Calculated properties

Calculations on a complex of a missing N atom and the H interstitial in c-BN (charge +1, spin 1/2, about C3v symmetry, nucleus: B with 3 N at 1.49 to 1.51 Å, 1.98 Å from the atom with the most spin, mean of 3 alike) with PBEsol on HSE06 geometries yield an a_iso(¹¹B) of 38.2 MHz, a ¹¹B anisotropic hyperfine constant b (A∥ = a + 2b) of 11.6 MHz, a C_Q(¹¹B) of 2.59 MHz and a net unpaired spin inside the atomic Voronoi polyhedron of 0.146 electrons.